[HSE06 at r2SCAN's lattice] diamond cubic Si (Fd-3m), interstitial N, charge 0, Cs symmetry, local vibrational mode: the 2nd highest of 4: harmonic wavenumber for a supercell of 64 lattice sites with single-k-point sampling = 774 1/cm